tetragonal Hf5MoRu4(110) slab in No. 123, film 4.5 angstroms in thickness; PBEsol; surface energy 2.3 J/m2
orthorhombic MgRuIn2(110) slab in No. 63, film 9.7 angstroms in thickness; HSE12s (remark: doubtful: it includes the strain energy of another functional's geometry); surface energy 1.3 J/m2
tetragonal TaCo4Al5(101) slab in No. 123, film 5.6 angstroms in thickness; HSE06 (remark: doubtful: it includes the strain energy of another functional's geometry); surface energy 3.0 J/m2
rhombohedral CsICl6(11-20) slab in No. 166, film 15.0 angstroms in thickness; LDA; surface energy 0.1 J/m2